Simulation summary

PBEsol ΔSCF on r2SCAN+rVV10 geometries gives a surface Hf atom (bonded to 5 O and H; 0.9 Å below the adsorbate-free surface's top heavy atom) beside reacted trisilylamine (split into H8NSi3 (on Hf and O) and H (on Hf)) on bare monoclinic-phase HfO$_{2}$ (001) substrate (coverage 0.95 per nm²) (remark: its lab check passed, but had no case like this; the surface is metastable, as it has a lower form; other products may be lower; less sure for a transition metal in a compound) a Hf 4f7/2 chemical shift referenced to the substrate's own Hf 4f7/2 line of -0.24 eV.